Simulation summary

| compound | symmetry | system | method | remark | result |
|---|---|---|---|---|---|
| AgCu7 | P2/m | Li substituting for Cu (site 5 of 5), 1 in 28 | DFT (PBEsol) | - | ΔE_sub -0.25 eV |
| La4Te2SeS | P2/m, No. 10 | - | DFT (PBEsol) | - | DOS within ~0.4 eV of E_F 0.534 states/eV per atom; G_VRH 32.72 GPa; polycrystalline Young's modulus (Hill) 84.95 GPa; Poisson's ratio (Hill) 0.298; polycrystalline P-wave velocity 4.163 km s⁻¹; polycrystalline shear wave velocity 2.232 km s⁻¹ |
| Pb3Se2Te | P-3m1, No. 164 | (11-20) surface, 4.4 Å thick layer | DFT (PBEsol) | - | surface energy σ 0.27 J/m^2 |
| NiNb2S6 | C2/m | neutral Ni interstitial, 27-atom cell, from the pure elements | MACE-MPA-0 (machine-learned potential) | doubtful: it includes the strain energy of another functional's geometry | E_form -0.36 eV |
| W2VSnS8 | Imm2, No. 44 | neutral missing S atom (site 4 of 4), vs. pure elements, 24 atoms/cell | MACE-MPA-0 (machine-learned potential) | doubtful: it includes the strain energy of another functional's geometry | E_form -0.59 eV |
| ScPt2Zn | P63/mmc | (10-10) surface, 11.1 Å film | PET-OMAD-S (machine-learned potential) | - | surface energy σ 1.99 J/m^2 |
| Cr3Si4 | I4/mmm | - | PET-OMat-S (machine-learned potential) | - | C44 194.4 GPa; Poisson's ratio (Hill) 0.195; polycrystalline P-wave velocity 8.621 km s⁻¹; polycrystalline shear wave velocity 5.309 km s⁻¹; Θ_D (elastic) 764.2 K |
| Co4Sb4TeS3 | P1, No. 1 | - | MACE-MPA-0 (machine-learned potential) | - | bulk modulus B 103 GPa |